DFT results

SiH3CH3 adsorbed on Si-terminated NbSi2(10-12) precovered with 5.2 I per nm², periodic surface cell of 1.53 square nanometres / rev-vdW-DF2 (remark: the surface itself rearranges; an adsorbed state may be short-lived) / intramolecular C–H bond length of the adsorbed species: 1.10 Å / intramolecular C–Si bond length of the adsorbed species: 1.87 Å / longest intra-adsorbate Si-H bond length: 1.50 Å